DFT results

At the LDA level, L12 Cu3Ag (Pm-3m, cubic) shows a calculated band gap E_g of 0.00 eV.
At the PBE+D3(BJ) level, a 2D form of rhombohedral SnP2S6 (R3, rhombohedral) (2 monolayers) shows a VBM depth below vacuum of 6.20 eV.
At the PBE level, a neutral Co interstitial in Co3NiSi8 (Cmmm) (24-atom cell, from the pure elements) (remark: doubtful: it includes the strain energy of another functional's geometry) shows a defect formation energy of 0.17 eV.
According to LDA, the (10-10) facet of trigonal RhRu2 (P-3m1, trigonal) (11.7 Å thin film) has a surface energy per unit area of 3.57 J m⁻².